DFT results

An In atom (bonded to 5 O and 1 H; to 6 O without the defect; 1.91 Å from the defect) at an O vacancy holding one H (charge -1; as H on metal; the missing O was bonded to 1 In, 1 Ga and 1 Zn; nearest metals Zn at 2.0 Å, In at 2.1 Å, Ga at 2.2 Å, Ga at 2.6 Å and Ga at 2.9 Å) in amorphous InGaZnO₄ (a-InGaZnO₄) was studied in r2SCAN (remark: such values missed their lab check, which had only other elements; a learned potential made the glass; it may ionize in a larger cell; metals trap two of the electrons, and in HSE06 such forms are almost never as stable as charge +1), where its QCC C_Q for In-115 equals 272 MHz and its EFG tensor asymmetry equals 0.28.